Simulation summary

The (100) surface of TeO$_{3}$ (tellurium(VI) oxide) in Pnna, #52 (2 O termination above O) was studied in DFT-r2SCAN, where its E$_{surf}$ equals 1.1 J/m2.